- low-density amorphous InGaZnO4 (5.53 g/cm³), In atom (bonded to 4 O and 1 H; to 5 O without the defect; 1.97 Å from the defect) at an O vacancy holding one H (charge +1; as H on metal; the missing O was bonded to 4 In; nearest metals In at 2.2 Å, In at 2.3 Å, In at 2.5 Å, In at 2.5 Å and Ga at 3.5 Å): DFT (r2SCAN) (remark: not checked against measurements; a learned potential made the glass; without the cell's charged background, about 0.2 eV higher per unit of positive charge; with the core hole its sign may differ) initial-state In 1s binding-energy shift (relative to its element's mean in the defect-free film) 0.86 eV, initial-state In 1s binding-energy shift (relative to the same atom without the defect) 0.43 eV